First-principles data

Calculations on cubic Nb(100) deposited on tetragonal Ag2ZnSnS4(001) with r2SCAN+rVV10 (remark: this method failed a lab check: work of separation) yield a work of separation of 3.63 J/m². Calculations on Fm-3m Au(111) on P-3m1 CaMg2Sb2(0001) with r2SCAN+rVV10 with HSE06 band edges (remark: this method failed a lab check: a barrier's change between two metals on one substrate) yield an electron barrier of 0.845 eV and a hole barrier of 0.329 eV. With r2SCAN+rVV10, we obtain for the Ni(111)–SiO2(110) (rutile type) interface a spacing of 1.81 Å. With r2SCAN+rVV10 with HSE06 band edges, we obtain for cubic RbAu(110) contacted by tetragonal CuAl2(101) (remark: this method failed a lab check: a barrier's change between two metals on one substrate) an electron barrier of -0.276 eV and a hole barrier of 0.456 eV.